Computed values

## MgIrAs2Se6 in C2/m
r2SCAN+rVV10 results
theoretical band gap: 0.40 eV